{"formula": "Nb1 Se1", "sg": "P6_3/mmc", "xc": "PET-OMAD-S (machine-learned potential)", "c44 [GPa]": 165.7, "Voigt-Reuss-Hill Poisson ratio ν_VRH": 0.268, "vL (polycrystal) [km/s]": 5.743, "polycrystalline transverse sound velocity [km/s]": 3.234, "Debye temperature derived from elastic moduli [K]": 415.7}
{"formula": "Y5Te7", "sg": "C2/m", "xc": "r²SCAN+D3(BJ)", "remark": "doubtful: it includes the strain energy of another functional's geometry", "E_f [eV per atom]": -1.67}
{"formula": "O3 Sn1 Sr1", "sg": "Imma", "case": "at 2.5 GPa", "experiment": "O3 Sn1 Sr1 (Pnma) at ambient pressure: band gap = 4.0 eV (approximate value)", "xc": "PBEsol", "calculated VBM–CBM gap [eV]": 2.01}
{"formula": "AuAg4", "sg": "I4/m", "xc": "BEEF-vdW", "E_f [eV per atom]": -0.04}
{"formula": "Cu3 Lu1 O12 V4", "sg": "Im-3", "xc": "r2SCAN", "a-axis lattice constant [angstrom]": 7.275, "theoretical density [g/cm^3]": 6.567, "average nearest-neighbor distance ⟨dNN⟩ [angstrom]": 1.958}
{"formula": "Fe2 Sb3", "sg": "R-3c", "case": "+1.5% biaxial strain in the (0001) plane, other dimensions held", "xc": "rVV10", "remark": "doubtful", "orbital moment m_orb of the most strongly magnetic element [μ_B]": 0.060, "energy relative to the unstrained structure [meV atom⁻¹]": 6.044, "mean in-plane stress (negative in compression) [GPa]": 2.814}
{"formula": "ordered MnSe0.75S0.25", "sg": "P-43m", "xc": "SevenNet-0 (machine-learned potential)", "remark": "not the ground state", "bulk elastic modulus [GPa]": 55}
{"formula": "CrCoPt6", "sg": "P4mm", "case": "-2% biaxial strain in the (001) plane", "xc": "HSE06", "calculated VBM–CBM gap [eV]": 0.00}
{"formula": "Fe5 Mn1 Pd2", "sg": "Pmmm", "case": "+1% biaxial strain in the (001) plane", "xc": "PBEsol", "electronic DOS in a window of about ±0.2 eV centered on the Fermi energy [states/eV per atom]": 0.824, "spin polarization near EF [%]": -46.17, "maximum local spin moment [μ_B]": 3.361, "energy relative to the unstrained structure [meV atom⁻¹]": 0.815, "mean in-plane stress (negative in compression) [GPa]": 1.053}
{"formula": "Bi2 Ge1 In4 Te1", "sg": "I-42m", "xc": "PET-OMAD-S+D3(BJ) (machine-learned potential)", "arithmetic mean of the Voigt and Reuss shear moduli [GPa]": 13.19, "E_Hill [GPa]": 35.72, "c11 [GPa]": 52.56, "c12 [GPa]": 35.55, "c13 [GPa]": 34.73, "c33 [GPa]": 52.42}
{"formula": "ordered Mg0.5Zn0.5S", "sg": "Cc", "xc": "PBEsol", "mean atomic volume [Å³/atom]": 20.8}
{"formula": "Cr3 In4 Mn4 Mo4 W1", "sg": "P-43m", "xc": "PBEsol", "theoretical density [g/cm^3]": 10.02, "average nearest-neighbor distance ⟨dNN⟩ [angstrom]": 2.640, "a-axis lattice constant [angstrom]": 6.149, "avg. NN distance at the In site (14 neighbors) [angstrom]": 2.839}
{"formula": "Ag1 Sn1", "sg": "Pm-3m", "xc": "LDA", "electronic DOS in a window of about ±0.2 eV centered on the Fermi energy [states/eV per atom]": 0.350, "mean carrier speed at the Fermi energy [10⁵ m/s]": 12.47}
{"formula": "Al8 As4 Ga1 In1 P6", "sg": "Pm", "xc": "r2SCAN", "remark": "doubtful", "me* [m_e]": 0.34}
{"formula": "Fe2 O6 Y1", "sg": "P-31m", "xc": "r2SCAN", "net magnetic moment μ [μ_B/atom]": 0.56}
{"formula": "In1 Sb1 Se1 Te2", "sg": "R3m", "xc": "SOGGA11", "remark": "doubtful: it includes the strain energy of another functional's geometry", "energy relative to the R-3m ordering with 33% unlike pairs [meV atom⁻¹]": 0.329}